Computed values

With BLYP, we obtain for SnMoO4 (space group I41md) (remark: not the ground state; doubtful: it includes the strain energy of another functional's geometry) an enthalpy of formation of -1.64 eV per atom. Calculations on tetragonal LuIrSi<sub>3</sub> (space group I4mm) with OFR2 yield an enthalpy of formation of -0.69 eV per atom. With PET-OMat-S (machine-learned potential), we obtain for triclinic ordered Ta<sub>5</sub>Mo<sub>0.5</sub>W<sub>0.5</sub> (space group P-1) an enthalpy of formation of -0.05 eV per atom. With r2SCAN, we obtain for cubic NaLi<sub>3</sub>TiS<sub>4</sub> (space group P-43m) an enthalpy of formation of -1.52 eV per atom. Calculations on tetragonal HfNi<sub>2</sub>Si<sub>2</sub> (space group I4/mmm) with HSE06 yield an enthalpy of formation of -0.81 eV per atom. With r2SCAN, we obtain for rhombohedral Ca<sub>2</sub>CuAl<sub>3</sub> (space group R-3m) an enthalpy of formation of -0.32 eV per atom. Calculations on tetragonal Ca<sub>2</sub>CoPtN (space group P4/mmm) with PET-OMat-S (machine-learned potential) yield an enthalpy of formation of -0.71 eV per atom. With vdW-DF-cx, we obtain for cubic Rb<sub>2</sub>HgF<sub>6</sub> (space group Fm-3m) an enthalpy of formation of -1.97 eV per atom. With r2SCAN, we obtain for rhombohedral LaMnCo<sub>2</sub> (space group R-3m) an enthalpy of formation of 0.07 eV per atom. Calculations on Hf2NbCN2 (space group I4/mmm) with LDA (remark: doubtful: it includes the strain energy of another functional's geometry) yield an enthalpy of formation of -1.66 eV per atom. Calculations on tetragonal CdHg<sub>2</sub>ZnS<sub>4</sub> (space group I-42m) with WC (remark: doubtful: it includes the strain energy of another functional's geometry) yield an enthalpy of formation of -0.46 eV per atom. Calculations on rhombohedral Ta<sub>2</sub>SiC (space group R-3m) with LDA yield an enthalpy of formation of -0.45 eV per atom. With r2SCAN, we obtain for cubic V<sub>6</sub>RhCo (space group Pm-3) an enthalpy of formation of -0.26 eV per atom. With HSE06, we obtain for RhSn2 (space group I4/mcm) an enthalpy of formation of -0.52 eV per atom. Calculations on wurtz-stannite AgCd<sub>2</sub>GaSe<sub>4</sub> with MACE-MPA-0 (machine-learned potential) yield an enthalpy of formation of -0.56 eV per atom. With AM05, we obtain for orthorhombic ZrTiV<sub>2</sub>N<sub>4</sub> (space group Pmmm) (remark: doubtful: it includes the strain energy of another functional's geometry) an enthalpy of formation of -1.59 eV per atom. Calculations on tetragonal MnCu<sub>8</sub> (space group I4/mmm) with LDA (remark: not the ground state; doubtful: it includes the strain energy of another functional's geometry) yield an enthalpy of formation of 0.13 eV per atom. Calculations on tetragonal HfIr<sub>2</sub>B<sub>2</sub> (space group I4/mmm) with r2SCAN+rVV10 yield an enthalpy of formation of -0.72 eV per atom. Calculations on orthorhombic RhCu<sub>5</sub> (space group Cmmm) with LDA (remark: doubtful: it includes the strain energy of another functional's geometry) yield an enthalpy of formation of 0.04 eV per atom. Calculations on ZrTiCu (space group P4/mmm) with r2SCAN yield an enthalpy of formation of -0.10 eV per atom. Calculations on rhombohedral Ca<sub>3</sub>Lu<sub>4</sub>O<sub>9</sub> (space group R32) with LDA (remark: doubtful: it includes the strain energy of another functional's geometry) yield an enthalpy of formation of -3.61 eV per atom. With TM, we obtain for Sc3Pt2Zn (space group P4/mmm) an enthalpy of formation of -0.89 eV per atom. With r2SCAN, we obtain for BeCd2S3 (space group P3m1) an enthalpy of formation of -0.83 eV per atom. Calculations on orthorhombic NbAu<sub>3</sub> (space group Pmmn) with PBEsol yield an enthalpy of formation of -0.12 eV per atom. With LDA, we obtain for orthorhombic MgScGaO<sub>4</sub> (space group Imma) (remark: doubtful: it includes the strain energy of another functional's geometry) an enthalpy of formation of -3.10 eV per atom. Calculations on Ta2CrMn2Fe (space group C2/m) with MACE-MPA-0 (machine-learned potential) yield an enthalpy of formation of -0.20 eV per atom. Calculations on cubic CdHfF<sub>6</sub> (space group Fm-3m) with PBEsol yield an enthalpy of formation of -3.21 eV per atom. With rVV10, we obtain for monoclinic PtInF<sub>6</sub> (space group C2/m) an enthalpy of formation of -1.81 eV per atom. With HSE06, we obtain for BaPdInAl2 (space group I4mm) an enthalpy of formation of -0.57 eV per atom. With PBEsol, we obtain for Sc2ZnO4 (space group R3m) an enthalpy of formation of -2.93 eV per atom. With HSE06, we obtain for hexagonal V<sub>4</sub>AuSnC<sub>2</sub> (space group P-6m2) an enthalpy of formation of -0.43 eV per atom. With r2SCAN, we obtain for tetragonal MgCd<sub>2</sub>S<sub>2</sub>Se (space group I-4m2) an enthalpy of formation of -1.06 eV per atom.